Calculated properties

[rev-vdW-DF2] AlH₂F adsorbed on Al-terminated γ-TiAl(110) (remark: a bond is so stretched that an adsorbate may be little more than its pieces): shortest bond from adsorbate Al to surface Ti = 2.64 Å, shortest bond from adsorbate Al to surface Al = 2.77 Å, shortest bond from adsorbate H to surface Ti = 1.84 Å, shortest bond from adsorbate H to surface Al = 1.76 Å, Al-F bond length within the adsorbate = 1.67 Å, Al-H bond length within the adsorbate = 1.82 Å